DFT results

PET-OMat-S (machine-learned potential) run on Cd₃ZnSTe₃ in Amm2 finished: Hill shear modulus = 13.95 GPa, VRH-averaged elastic modulus E = 37.29 GPa, VRH Poisson's ratio = 0.336, aggregate compressional wave velocity V_P = 3.264 km s⁻¹, transverse acoustic velocity v_T in polycrystalline form = 1.621 km s⁻¹, θ_D from the mean sound velocity = 170.7 K
PBEsol+DMFT run on LaPdSn₂Si in I4mm finished: largest screened d-shell local moment in the paramagnetic phase = 0.014 μB, max. instantaneous d moment = 0.712 μB, quasiparticle mass enhancement factor m*/m_b = 1.003